Calculated properties

Formula  Symmetry  Method  Remark  Result
parascandolaite (potassium magnesium fluoride)  -  DFT-PBEsol  doubtful  hole conductivity effective mass (directional harmonic mean) 2.460 m_e
CsRb4I2Cl3  Immm  TASK  doubtful  hole conductivity effective mass (directional harmonic mean) 2.160 m_e
Cu2CdI4  I-42m  GFN1-xTB (tight binding)  -  hole conductivity effective mass (directional harmonic mean) 0.854 m_e; VRH shear modulus G 10.93 GPa; VRH-averaged elastic modulus E 27.65 GPa; elastic stiffness constant C11 29.11 GPa; elastic stiffness constant C12 16.75 GPa
Sr2HFCl2  P-4m2  optPBE-vdW  doubtful  hole conductivity effective mass (directional harmonic mean) 2.667 m_e
ScSb3Se2Te4  Pm, #6  optB88-vdW  -  hole conductivity effective mass (directional harmonic mean) 0.231 m_e
Na2ZnSnSe2S2  C2, #5  DFT-PBEsol  doubtful  hole conductivity effective mass (directional harmonic mean) 1.487 m_e
Ga2Ge2O7  C2/m, #12  EV93  -  hole conductivity effective mass (directional harmonic mean) 1.972 m_e
ZnGe4O9  C2, #5  r2SCAN+rVV10  -  hole conductivity effective mass (directional harmonic mean) 7.075 m_e